Relaxed structures from a DFT study of interstitial H in amorphous In-Ta oxide (In:Ta = 5:1)

They can include metastable forms and reference structures, such as a clean host or a free molecule. Learned potentials proposed many of the starting structures, and made any amorphous part.

A periodic cell (HIn50O100Ta10, charge -1), relaxed in r2SCAN:
161
Lattice="12.8012 0 0 0 12.8012 0 0 0 12.8012" pbc="T T T"
O 4.534 1.218 0.062
In 11.983 4.58 0.161
In 8.34 4.559 0.296
O 5.392 6.933 0.295
O 10.986 6.35 0.391
O 10.664 9.036 0.382
H 8.521 2.085 0.647
O 7.594 2.474 0.686
In 4.65 4.957 0.655
O 0.888 5.992 0.743
In 12.417 7.805 0.815
O 9.993 1.514 0.928
In 0.838 1.053 1.008
O 7.046 9.47 1.078
O 6.632 12.303 1.25
In 8.759 12.6 1.267
O 10.098 4.11 1.402
In 7.17 7.335 1.484
Ta 5.613 10.87 1.64
O 1.055 9.066 1.702
O 4.025 9.197 1.667
Ta 2.25 10.564 1.818
O 10.371 11.371 1.777
O 3.871 11.839 1.809
O 0.927 11.89 1.951
In 4.154 1.25 2.084
O 4.822 3.383 2.066
O 7.264 5.081 2.1
O 12.522 3.94 2.272
O 3.532 5.78 2.314
In 9.773 9.538 2.399
O 12.105 1.239 2.494
O 2.166 1.842 2.464
Ta 10.595 2.668 2.47
O 9.007 7.651 2.613
In 1.101 5.67 2.724
In 6.909 2.968 2.783
O 12.257 7.167 2.906
In 3.953 7.653 3.141
In 11.871 11.97 3.129
O 8.941 2.416 3.291
O 6.206 7.424 3.327
O 5.815 1.278 3.363
O 5.815 10.545 3.473
O 11.578 9.897 3.727
O 2.362 10.158 3.745
In 0.694 2.702 3.773
In 3.92 4.279 3.805
In 10.496 6.794 3.899
In 0.58 8.787 3.894
O 1.982 7.188 4.009
In 8.243 12.559 3.959
O 8.593 10.212 4.138
In 7.3 5.76 4.184
O 1.789 4.467 4.298
O 11.391 2.789 4.375
O 9.279 5.214 4.381
O 6.203 4.003 4.571
In 6.93 9.029 4.669
O 3.794 12.608 4.673
O 10.251 12.337 4.812
O 4.497 8.58 4.894
O 0.056 12.296 4.935
In 4.212 10.615 5.086
In 5.21 1.173 5.374
O 4.428 5.587 5.441
O 3.981 2.956 5.461
O 11.828 5.712 5.474
O 10.135 8.182 5.497
In 10.323 10.284 5.516
O 7.177 0.331 5.638
In 1.91 12.757 5.576
O 0.899 1.896 5.702
In 11.468 1.034 5.766
In 10.418 4.185 5.771
O 7.321 7.173 5.832
In 1.267 6.124 5.866
O 0.185 8.139 5.903
O 6.088 10.223 6.181
O 9.896 2.37 6.469
In 4.583 7.418 6.542
Ta 5.383 4.229 6.583
O 2.603 10.849 6.638
O 7.383 4.409 6.852
In 11.198 7.173 6.942
In 2.329 2.827 7.033
O 5.922 2.28 7.115
O 2.545 7.333 7.059
O 3.018 0.85 7.174
O 1.09 4.516 7.195
In 1.328 9.286 7.163
O 9.012 10.608 7.214
In 7.15 11.697 7.151
In 8.084 2.314 7.367
O 9.576 5.721 7.457
O 12.347 10.546 7.495
O 5.751 5.968 7.594
Ta 7.701 6.301 7.592
O 11.524 0.312 7.677
O 3.965 3.997 7.851
O 4.534 8.66 8.207
O 5.253 11.928 8.226
O 7.965 8.168 8.255
O 7.692 0.536 8.379
O 12.634 6.48 8.353
O 10.707 8.696 8.44
In 3.101 11.955 8.45
Ta 9.083 9.558 8.844
Ta 12.015 11.802 8.831
O 11.379 4.111 8.95
In 5.49 1.111 9.059
O 8.724 3.327 9.055
Ta 0.388 4.698 9.076
O 1.383 8.744 9.149
O 1.503 2.993 9.191
In 3.173 7.441 9.211
O 1.105 12.152 9.159
In 5.408 10.044 9.37
O 7.874 5.849 9.515
O 2.108 5.672 9.618
O 7.455 10.68 9.553
O 10.159 11.38 9.622
Ta 9.684 4.758 9.662
In 12.198 7.988 9.796
O 3.524 0.654 9.965
In 3.84 4.294 9.982
O 4.698 6.181 10.033
O 5.355 2.912 10.064
O 10.534 6.599 10.127
O 3.5 10.675 10.148
O 12.097 0.878 10.219
In 1.425 1.218 10.246
In 8.377 12.68 10.235
O 12.333 10.285 10.512
O 9.178 9.153 10.849
O 6.458 0.458 10.875
O 6.079 8.619 10.924
O 0.139 4.89 11.015
In 1.581 9.768 10.993
O 9.436 1.39 11.116
In 6.418 6.391 11.052
O 2.912 7.983 11.322
O 9.699 4.329 11.475
O 0.341 7.922 11.629
In 1.805 6.146 11.716
Ta 11.137 1.255 11.807
In 7.364 10.039 11.817
In 10.716 10.67 11.845
In 3.781 12.329 11.804
In 6.075 2.243 11.916
In 9.858 7.41 11.889
O 3.21 4.583 12.015
O 1.846 0.54 12.134
O 6.343 4.428 12.181
O 8.742 11.572 12.167
In 4.454 8.704 12.412
O 5.235 10.718 12.379
O 8.04 6.655 12.472
O 11.606 12.437 12.527
O 12.36 2.51 12.598
O 2.454 10.615 12.667

A periodic cell (HIn50O100Ta10, charge -1), relaxed in HSE06:
161
Lattice="12.8012 0 0 0 12.8012 0 0 0 12.8012" pbc="T T T"
O 4.555 1.2 0.052
In 12.003 4.579 0.164
In 8.331 4.564 0.295
O 5.408 6.94 0.295
O 11.018 6.349 0.367
O 10.677 9.033 0.372
H 8.486 2.082 0.65
O 7.576 2.49 0.68
In 4.655 4.979 0.663
O 0.904 5.988 0.754
In 12.429 7.802 0.804
O 9.97 1.494 0.913
In 0.83 1.036 1.007
O 7.003 9.459 1.054
O 6.644 12.272 1.26
In 8.771 12.577 1.274
O 10.11 4.09 1.353
In 7.175 7.347 1.491
Ta 5.595 10.868 1.635
O 1.039 9.072 1.705
O 3.999 9.193 1.655
Ta 2.243 10.56 1.817
O 10.382 11.362 1.804
O 3.857 11.841 1.814
In 4.138 1.28 2.05
O 0.924 11.884 1.959
O 4.805 3.408 2.066
O 7.275 5.087 2.102
O 12.508 3.933 2.275
O 3.567 5.803 2.332
O 2.155 1.836 2.443
Ta 10.596 2.657 2.433
In 9.81 9.532 2.405
O 12.094 1.225 2.471
O 9.034 7.662 2.593
In 1.08 5.675 2.733
In 6.902 2.981 2.775
O 12.246 7.168 2.905
In 3.944 7.67 3.145
In 11.88 11.966 3.144
O 5.781 1.31 3.332
O 8.945 2.458 3.253
O 6.221 7.431 3.333
O 5.785 10.519 3.462
O 2.355 10.145 3.736
In 0.691 2.696 3.759
In 3.916 4.292 3.81
O 11.585 9.898 3.75
In 10.495 6.81 3.911
In 0.576 8.777 3.897
O 1.967 7.178 4.009
In 8.263 12.525 3.953
O 8.586 10.181 4.132
In 7.301 5.763 4.182
O 1.787 4.463 4.269
O 11.384 2.757 4.355
O 9.28 5.24 4.384
O 6.213 4.015 4.566
In 6.91 9.031 4.669
O 10.252 12.309 4.841
O 3.8 12.604 4.754
O 4.482 8.57 4.904
O 0.065 12.348 4.925
In 4.203 10.608 5.097
In 5.239 1.182 5.338
O 4.423 5.573 5.449
O 3.999 2.953 5.46
O 11.818 5.705 5.485
O 10.164 8.176 5.508
In 10.281 10.265 5.51
O 7.155 0.278 5.598
In 1.904 12.775 5.611
O 0.923 1.926 5.679
In 10.422 4.166 5.716
In 11.457 1.024 5.774
O 7.336 7.171 5.828
In 1.265 6.134 5.876
O 0.2 8.134 5.91
O 6.079 10.224 6.17
O 9.89 2.377 6.458
In 4.564 7.406 6.546
Ta 5.385 4.219 6.577
O 2.598 10.838 6.654
O 7.376 4.409 6.859
In 2.325 2.84 7.035
In 11.199 7.156 6.958
O 5.941 2.267 7.098
O 2.544 7.332 7.069
In 7.139 11.696 7.142
O 2.921 0.852 7.239
O 1.105 4.536 7.205
In 1.329 9.279 7.178
O 8.995 10.598 7.218
In 8.096 2.332 7.394
O 9.565 5.733 7.473
O 12.382 10.544 7.532
O 5.75 5.968 7.572
Ta 7.695 6.305 7.584
O 11.577 0.306 7.678
O 3.981 3.981 7.853
O 4.545 8.643 8.214
O 5.253 11.93 8.233
O 7.973 8.168 8.251
O 7.705 0.53 8.356
O 12.635 6.486 8.367
O 10.704 8.696 8.439
In 3.099 11.943 8.463
Ta 9.083 9.551 8.848
Ta 12.032 11.798 8.847
O 8.74 3.352 9.048
O 11.39 4.139 8.979
In 5.49 1.102 9.066
Ta 0.399 4.7 9.09
O 1.469 2.989 9.188
In 3.177 7.447 9.223
O 1.393 8.737 9.158
O 1.115 12.129 9.206
In 5.407 10.036 9.366
O 7.863 5.867 9.508
O 2.125 5.671 9.626
O 7.451 10.675 9.556
O 10.163 11.373 9.612
Ta 9.68 4.79 9.651
In 12.201 7.993 9.799
O 3.533 0.628 9.98
In 3.875 4.329 9.982
O 4.722 6.203 10.028
O 5.324 2.896 10.07
O 10.535 6.623 10.136
O 3.507 10.659 10.144
O 12.114 0.864 10.232
In 1.436 1.214 10.231
In 8.388 12.678 10.214
O 12.33 10.262 10.514
O 6.5 0.499 10.854
O 6.081 8.635 10.931
O 9.174 9.151 10.85
O 0.163 4.89 11.027
In 1.585 9.757 10.994
O 9.461 1.378 11.08
In 6.43 6.402 11.061
O 2.925 7.983 11.335
O 9.643 4.377 11.454
O 0.356 7.916 11.625
In 1.812 6.15 11.721
Ta 11.136 1.236 11.804
In 7.359 10.048 11.817
In 10.709 10.653 11.828
In 3.752 12.323 11.814
In 6.071 2.251 11.908
In 9.858 7.406 11.899
O 3.239 4.621 12.01
O 1.85 0.584 12.135
O 6.336 4.436 12.182
O 8.743 11.562 12.166
In 4.471 8.698 12.412
O 5.208 10.726 12.386
O 8.042 6.666 12.486
O 11.582 12.414 12.517
O 12.33 2.502 12.61
O 2.417 10.636 12.664

A periodic cell (HIn50O100Ta10, charge -1), relaxed in r2SCAN:
161
Lattice="12.8012 0 0 0 12.8012 0 0 0 12.8012" pbc="T T T"
O 4.917 0.999 0.019
In 11.972 4.617 0.174
In 1.855 2.603 0.338
O 5.372 6.972 0.292
H 5.646 0.475 0.403
In 8.365 4.455 0.354
O 10.988 6.413 0.432
O 10.613 9.208 0.449
In 8.722 0.405 0.618
O 7.619 2.292 0.619
In 4.586 5.025 0.637
O 0.922 6.269 0.727
In 12.381 7.946 0.848
O 10.529 1.507 0.999
O 7.088 9.514 1.072
O 10.173 4.058 1.424
In 7.188 7.355 1.481
O 4.125 9.281 1.62
O 6.98 12.29 1.593
O 1.062 9.211 1.68
Ta 5.701 10.933 1.711
O 0.559 3.878 1.819
Ta 2.25 10.731 1.803
O 3.95 11.9 1.815
In 3.726 1.347 2.041
O 4.683 3.443 2.026
O 0.981 12.014 2.039
O 7.262 4.938 2.125
O 9.707 11.927 2.158
O 3.54 5.831 2.346
In 9.593 9.792 2.281
O 9.015 7.81 2.53
Ta 10.372 2.578 2.601
In 6.723 2.841 2.588
In 1.28 5.804 2.653
O 12.271 7.225 2.917
O 5.544 1.215 3.123
In 3.976 7.753 3.091
In 11.924 12.086 3.062
O 8.707 1.917 3.193
O 11.776 1.346 3.275
O 6.243 7.363 3.314
O 11.505 10.038 3.512
O 5.788 10.475 3.493
O 2.339 1.69 3.611
In 0.573 2.866 3.723
O 2.46 10.224 3.696
In 3.823 4.201 3.836
In 10.437 6.883 3.802
In 0.576 8.909 3.831
In 8.458 12.471 3.832
O 11.329 3.686 3.855
O 2.015 7.335 3.975
O 8.537 10.28 4.132
In 7.131 5.603 4.221
O 1.754 4.612 4.369
O 9.167 5.378 4.428
O 6.249 3.686 4.571
In 6.95 8.966 4.691
O 4.574 8.53 4.896
O 0.148 12.208 4.955
O 10.249 12.317 4.968
In 1.946 0.318 5.232
In 5.351 1.275 5.168
In 4.208 10.551 5.15
O 3.965 12.57 5.167
O 4.688 5.519 5.335
O 7.254 0.322 5.364
O 10.108 8.257 5.44
O 11.81 5.859 5.507
In 10.422 10.304 5.507
O 3.962 2.947 5.552
O 0.525 2.158 5.712
In 10.444 4.327 5.702
In 11.583 0.932 5.808
In 1.198 6.21 5.825
O 0.163 8.236 5.835
O 7.212 7.125 5.877
O 9.993 2.409 6.152
O 6.144 10.159 6.214
In 4.605 7.32 6.512
Ta 5.386 4.129 6.618
O 2.749 10.619 6.71
O 7.409 4.376 6.807
In 11.135 7.254 6.929
In 7.207 11.744 6.948
In 2.192 2.912 6.978
O 2.569 7.286 7.037
O 6.003 2.203 7.084
In 8.23 2.337 7.221
O 1.05 4.62 7.229
In 1.302 9.284 7.161
O 8.995 10.544 7.166
O 2.374 0.874 7.283
O 12.241 10.53 7.364
O 9.555 5.731 7.473
Ta 7.662 6.259 7.598
O 5.725 5.844 7.666
O 11.565 0.361 7.779
O 3.929 3.956 7.842
O 5.363 11.972 8.114
O 7.91 0.509 8.17
O 4.699 8.477 8.23
In 3.178 11.951 8.24
O 7.936 8.121 8.273
O 12.576 6.528 8.353
O 10.673 8.69 8.454
Ta 9.022 9.551 8.799
Ta 12.07 11.729 8.792
In 5.612 1.125 8.992
O 8.782 3.25 9.002
O 11.373 4.112 8.992
Ta 0.346 4.777 9.088
O 1.379 8.713 9.135
In 3.206 7.45 9.213
In 5.475 10.042 9.208
O 1.193 11.888 9.15
O 1.551 3.11 9.269
O 7.83 5.784 9.528
O 7.483 10.688 9.541
O 10.177 11.358 9.543
O 2.079 5.737 9.649
Ta 9.655 4.747 9.674
O 3.663 0.596 9.764
In 12.156 7.992 9.812
In 1.522 1.131 9.905
O 5.255 2.913 10.042
In 3.679 4.235 9.962
O 3.611 10.655 10.063
In 8.62 12.777 10.051
O 4.596 6.094 10.216
O 10.481 6.575 10.158
O 12.248 0.607 10.295
O 12.303 10.268 10.409
O 6.783 0.676 10.726
O 6.069 8.653 10.922
O 9.19 9.145 10.852
In 1.582 9.841 10.913
O 0.088 5.054 11.03
In 6.402 6.409 11.067
O 2.913 8.062 11.312
O 9.742 1.178 11.368
O 9.613 4.307 11.47
O 0.284 8.059 11.637
In 3.719 12.287 11.644
In 1.762 6.277 11.701
In 10.688 10.656 11.707
In 6.247 2.399 11.767
In 7.354 10.098 11.773
O 2.042 0.84 11.888
In 9.823 7.421 11.925
Ta 11.519 1.07 11.979
O 8.74 11.61 12.039
O 2.997 4.405 12.117
O 6.329 4.462 12.228
O 12.594 2.619 12.365
In 4.471 8.812 12.385
O 5.34 10.884 12.424
O 8.034 6.6 12.505
O 2.468 10.726 12.594
O 11.693 12.18 12.719

A periodic cell (HIn50O100Ta10, charge -1), relaxed in HSE06:
161
Lattice="12.8012 0 0 0 12.8012 0 0 0 12.8012" pbc="T T T"
In 11.763 4.464 0.02
In 1.829 2.589 0.343
In 8.314 4.413 0.338
O 5.408 6.943 0.296
H 5.6 0.421 0.395
O 11.194 6.389 0.393
O 10.64 9.174 0.449
In 8.642 0.348 0.622
O 7.585 2.272 0.626
In 4.598 5.022 0.671
In 12.489 7.968 0.835
O 1.492 6.816 0.856
O 10.432 1.468 0.963
O 7.015 9.483 1.025
O 10.11 4.022 1.415
O 6.838 12.285 1.419
In 7.215 7.375 1.484
O 4.076 9.265 1.6
O 0.509 4.042 1.697
O 0.88 9.425 1.728
Ta 5.643 10.897 1.663
Ta 2.218 10.787 1.804
O 3.931 11.909 1.807
In 3.745 1.368 2.027
O 4.692 3.423 2.027
O 7.271 4.908 2.133
O 1.057 12.151 2.107
O 9.58 11.914 2.176
In 9.675 9.807 2.329
O 3.655 5.802 2.432
O 9.075 7.834 2.488
Ta 10.345 2.53 2.566
In 6.719 2.848 2.616
In 1.296 5.832 2.591
O 12.285 7.238 2.9
O 11.821 1.359 3.147
In 3.956 7.755 3.084
O 5.546 1.237 3.151
O 8.707 1.898 3.219
In 12.021 12.11 3.157
O 6.305 7.378 3.323
O 5.802 10.46 3.447
O 2.357 1.818 3.582
O 11.523 10.098 3.564
In 0.547 2.928 3.661
O 2.457 10.208 3.674
O 11.3 3.646 3.819
In 10.463 6.912 3.803
In 0.585 8.9 3.83
In 3.816 4.18 3.855
In 8.517 12.444 3.921
O 2.016 7.337 3.964
In 7.165 5.622 4.206
O 8.582 10.256 4.186
O 1.728 4.635 4.31
O 9.194 5.418 4.426
O 6.258 3.75 4.587
In 6.948 8.983 4.69
O 4.582 8.515 4.882
O 0.204 12.299 5.01
O 10.329 12.332 4.986
In 4.199 10.543 5.118
O 3.959 12.559 5.09
In 1.99 0.429 5.168
In 5.361 1.243 5.191
O 7.241 0.263 5.373
O 4.62 5.499 5.398
O 10.178 8.261 5.443
O 11.819 5.843 5.508
O 3.99 2.94 5.563
In 10.449 10.309 5.579
O 0.51 2.224 5.676
In 10.45 4.319 5.654
In 1.214 6.213 5.793
O 0.19 8.232 5.829
In 11.617 0.97 5.884
O 7.251 7.111 5.883
O 10.001 2.434 6.197
O 6.125 10.177 6.181
In 4.587 7.325 6.513
Ta 5.39 4.13 6.623
O 2.781 10.586 6.714
O 7.405 4.355 6.856
In 11.143 7.221 6.934
In 2.196 2.93 6.999
O 2.563 7.281 7.039
In 7.191 11.722 6.982
O 6.017 2.184 7.091
O 2.447 0.904 7.19
O 1.087 4.654 7.235
In 1.309 9.286 7.152
O 8.977 10.519 7.195
In 8.252 2.352 7.299
O 12.19 10.526 7.33
O 9.558 5.729 7.508
Ta 7.662 6.253 7.6
O 5.734 5.854 7.655
O 11.487 0.343 7.815
O 3.953 3.931 7.875
O 5.348 11.969 8.129
O 7.944 0.491 8.16
O 4.677 8.48 8.231
In 3.152 11.971 8.198
O 7.927 8.1 8.287
O 12.572 6.514 8.37
O 10.654 8.659 8.453
Ta 9.008 9.521 8.825
Ta 12.043 11.705 8.786
In 5.562 1.127 8.992
O 11.388 4.15 9.036
O 1.151 11.952 9.033
O 8.813 3.273 9.06
Ta 0.378 4.771 9.093
O 1.359 8.717 9.115
O 1.433 3.05 9.197
In 3.186 7.444 9.205
In 5.418 10.039 9.238
O 7.849 5.782 9.548
O 7.445 10.65 9.538
O 10.151 11.31 9.555
O 3.614 0.591 9.734
Ta 9.677 4.778 9.695
O 2.098 5.706 9.68
In 12.145 7.99 9.796
In 1.474 1.118 9.919
In 3.764 4.295 9.991
O 3.546 10.676 10.039
In 8.587 12.736 10.046
O 5.223 2.881 10.083
O 4.641 6.136 10.198
O 10.49 6.585 10.22
O 12.221 0.528 10.319
O 12.312 10.275 10.4
O 6.763 0.681 10.689
O 6.062 8.63 10.925
O 9.181 9.108 10.869
In 1.581 9.788 10.925
O 0.141 5.005 11.073
In 6.436 6.415 11.08
O 9.717 1.13 11.335
O 2.92 8.062 11.267
O 9.71 4.319 11.518
O 0.28 8.036 11.599
In 3.667 12.27 11.622
In 10.666 10.61 11.693
In 6.214 2.358 11.79
In 1.751 6.251 11.751
In 7.323 10.078 11.768
O 2.025 0.841 11.869
Ta 11.463 0.99 11.984
In 9.88 7.412 12.014
O 8.71 11.576 12.023
O 3.038 4.434 12.121
O 6.33 4.443 12.213
O 12.543 2.526 12.383
In 4.465 8.739 12.391
O 5.258 10.824 12.379
O 8.081 6.577 12.54
O 2.383 10.752 12.601
O 11.631 12.119 12.743
O 4.887 0.96 12.798

A periodic cell (In50O100Ta10), relaxed in r2SCAN:
160
Lattice="12.8012 0 0 0 12.8012 0 0 0 12.8012" pbc="T T T"
In 1.719 2.865 0.081
O 4.482 1.141 0.162
In 8.265 4.356 0.307
O 5.361 6.92 0.294
O 10.808 6.46 0.494
O 10.568 9.198 0.462
In 8.642 0.362 0.676
O 7.534 2.225 0.684
In 4.62 4.966 0.713
O 0.664 5.982 0.73
In 12.314 7.872 0.893
O 10.444 1.449 1.044
O 7.131 9.473 1.099
O 10.082 4.021 1.394
In 7.164 7.3 1.491
O 4.107 9.216 1.639
O 1.098 9.082 1.665
Ta 5.722 10.88 1.765
O 7.05 12.197 1.834
O 1.392 3.61 1.935
Ta 2.228 10.636 1.85
O 3.956 11.802 1.901
O 4.613 3.311 2.075
O 7.194 4.907 2.114
O 0.917 11.866 2.076
In 3.962 1.151 2.201
O 9.709 11.883 2.178
In 9.491 9.759 2.254
O 3.557 5.807 2.356
Ta 10.385 2.565 2.584
In 1.31 5.709 2.634
O 8.961 7.766 2.58
In 6.75 2.843 2.675
O 12.27 7.167 2.94
In 3.972 7.726 3.143
In 11.851 12.025 3.07
O 5.734 1.169 3.295
O 11.788 1.309 3.273
O 8.743 1.953 3.271
O 6.219 7.319 3.335
O 2.391 1.405 3.505
O 11.457 9.954 3.503
O 5.737 10.347 3.527
In 0.698 2.69 3.68
O 11.524 3.718 3.682
O 2.441 10.14 3.744
In 3.781 4.17 3.848
In 10.427 6.854 3.798
In 8.388 12.463 3.836
In 0.548 8.855 3.852
O 2 7.268 3.971
O 8.474 10.252 4.138
In 7.202 5.605 4.215
O 1.726 4.56 4.405
O 9.233 5.263 4.383
O 6.237 3.76 4.602
In 6.919 8.915 4.741
O 10.233 12.274 4.938
O 4.572 8.462 4.973
O 0.135 12.116 4.959
O 4 12.487 5.103
In 4.208 10.478 5.24
In 1.97 0.151 5.26
In 5.36 1.189 5.313
O 4.559 5.477 5.389
In 10.298 10.242 5.423
O 7.327 0.332 5.488
O 3.969 2.873 5.532
O 11.821 5.832 5.536
O 10.074 8.191 5.456
In 10.594 4.217 5.576
O 0.609 2.038 5.676
In 11.615 0.836 5.805
In 1.196 6.166 5.808
O 7.294 7.072 5.863
O 0.143 8.212 5.856
O 10.049 2.364 6.133
O 6.15 10.143 6.275
Ta 5.394 4.118 6.604
In 4.508 7.248 6.578
O 7.416 4.352 6.841
O 2.702 10.639 6.751
In 11.13 7.228 6.948
In 2.222 2.838 6.974
In 7.206 11.728 7.043
O 6.002 2.198 7.129
O 2.489 7.256 7.091
In 8.25 2.297 7.2
O 1.055 4.55 7.217
In 1.3 9.232 7.201
O 9.009 10.54 7.178
O 2.447 0.804 7.288
O 12.337 10.498 7.526
O 9.559 5.734 7.57
Ta 7.664 6.243 7.609
O 5.723 5.836 7.658
O 11.615 0.329 7.79
O 3.936 3.915 7.832
O 5.311 11.992 8.149
O 4.621 8.478 8.247
O 7.862 0.531 8.264
O 7.918 8.114 8.277
O 12.589 6.529 8.37
In 3.133 11.905 8.361
O 10.656 8.662 8.479
Ta 9.015 9.537 8.805
Ta 12.059 11.724 8.871
O 8.823 3.238 8.979
O 11.388 4.12 8.978
Ta 0.369 4.779 9.044
In 5.579 1.113 9.067
O 1.376 8.709 9.205
In 5.451 10.02 9.224
O 1.604 3.1 9.303
In 3.174 7.454 9.299
O 1.181 11.9 9.328
O 7.454 10.687 9.523
Ta 9.659 4.749 9.609
O 7.822 5.763 9.551
O 10.158 11.363 9.591
O 2.06 5.725 9.696
O 3.59 0.561 9.915
In 3.673 4.213 9.937
In 12.151 7.998 9.852
In 1.496 1.142 9.985
O 5.203 2.857 10.137
O 3.618 10.616 10.136
In 8.542 12.762 10.133
O 4.582 6.069 10.199
O 10.516 6.56 10.231
O 12.21 0.7 10.329
O 12.279 10.222 10.488
O 6.659 0.58 10.845
O 6.043 8.63 10.936
O 9.134 9.16 10.854
O 0.089 4.983 11.004
In 1.578 9.855 10.969
In 6.367 6.351 11.081
O 9.697 1.163 11.414
O 2.871 8.021 11.407
O 9.656 4.302 11.466
O 0.26 7.989 11.706
In 1.677 6.258 11.769
In 7.309 10.088 11.784
In 10.656 10.661 11.75
In 3.723 12.335 11.802
In 9.723 7.458 11.919
O 1.831 1.019 12.048
Ta 11.468 1.09 12.02
In 5.979 2.222 11.973
O 3.003 4.419 12.14
O 8.693 11.593 12.081
O 6.255 4.357 12.248
In 4.471 8.771 12.416
O 12.389 2.731 12.539
O 7.983 6.525 12.499
O 5.348 10.852 12.51
In 11.565 4.69 12.627
O 2.445 10.793 12.631
O 11.673 12.197 12.727
